| Formula | Symmetry | Functional | Remark | Enthalpy of formation [eV per atom] |
|---|---|---|---|---|
| NaRb2TlCl6 | R-3, #148 | PBEsol | - | -1.51 |
| YGa4AlN6 | P3m1, #156 | PET-OMAD-S (machine-learned potential) | - | -0.81 |
| PbPtO4 | P2/m | LDA | doubtful: it includes the strain energy of another functional's geometry | -1.00 |
| TiPt5P | P4/mmm, #123 | PBEsol | - | -0.71 |
| AgZnAlSe3 | Cm | vdW-DF-cx | doubtful: it includes the strain energy of another functional's geometry | -0.57 |
| MgLa2SnO6 | R-3 | LDA | - | -3.13 |
| Pd4AuIn | C2/m, #12 | r²SCAN | - | -0.36 |
| Sc6IrRuPt4 | C2/m, #12 | r²SCAN | - | -1.18 |
| Sc2TeSe | P-6m2, #187 | r²SCAN-L | - | -1.46 |
| Nb6RhNi | Pm-3 | r²SCAN | - | -0.20 |
| W3Si4 | I4/mmm, #139 | PBEsol | - | -0.39 |
| Zr2BS MAX phase | - | LDA | - | -1.35 |
| Ba3ZnO | Pm-3m, #221 | LDA | - | -1.11 |
| In5NSb4 | I-4, #82 | r²SCAN+rVV10 | - | -0.11 |
| Lu5Co4Cu | P4/mmm | r²SCAN | - | -0.24 |
| Cs2AgTlCl4F2 | I4/mmm, #139 | LDA | doubtful: it includes the strain energy of another functional's geometry | -1.67 |